DFT results

DFT-LDA predicts that N_{O} (site 4 of 5) in orthorhombic AlPb2NbO6 (space group Pmm2) (16.7% N doping) (remark: doubtful) has a total spin moment per cell of 0.265 μ_B and a maximum local spin moment of 0.141 μ_B.
GGA-PBE predicts that the (001) face of rock-salt scandium phosphide (space group Fm-3m) (10.6 Å thin film) has a density of electronic states g(E) within roughly 0.2 eV on either side of the Fermi level of 0.134 states/eV per atom.
GGA-PBE predicts that the (001) face of rutile vanadium dioxide (5.7 Å thin film) has a surface energy γ of 0.97 J/m².
GGA-PBE gives a neutral H interstitial in WO3 (space group P4/nmm) (32-atom cell) a greatest distance moved by any host atom of 0.007 Å.
GGA-PBEsol gives an atomically thin sheet of yttrium oxychloride a valence band maximum below the vacuum level of 7.30 eV.
WC gives trigonal Mg2ZnO3 (space group P-3m1) a theoretical lowest direct bandgap of 3.416 eV.
GGA-PBEsol gives the (010) face of monoclinic CuAl3 (space group C2/m) (6.9 Å thin film) a work function φ of 4.23 eV.
HSE gives the (11-20) face of trigonal GaAlAsSb (space group P3m1) (8.3 Å thin film) a theoretical lowest direct bandgap of 1.982 eV.